Compound, Space group, System, Functional, Remark, Work function [eV]
RhTeS2, R-3m, "(11-20) surface, 7.1 Å film", GAM, -, 4.94
Y2RhAl4Ge2, I4/mmm, "(001) surface, 9.8 Å film", HISS, doubtful, 2.45
NiPS, Pca21, "(100) surface, 10.9 Å film", DFT-HSE06, -, 5.39
Nb3Cr, Fm-3m, "(110) surface, 9.0 Å film", HISS, -, 4.55